Computed values

formula & symmetry & case & theory & result \\
\hline
BiSbTe3 & P2/m & Ti_Sb defect, alloy with an ordered atomic arrangement & r2SCAN+rVV10 & Bader charge of the Ti atom (defect charge +1) 1.54 e; Bader charge of the Ti atom (defect charge 0) 1.44 e \\
zircon-type ZrSiO4 & - & Ti_i defect & r2SCAN & Bader charge of the Ti atom (defect charge +4) 2.27 e; Bader charge of the Ti atom (defect charge +3) 1.99 e; Bader charge of the Ti atom (defect charge +2) 1.69 e; Bader charge of the Ti atom (defect charge -1) 1.53 e; Bader charge of the Ti atom (defect charge -2) 1.36 e \\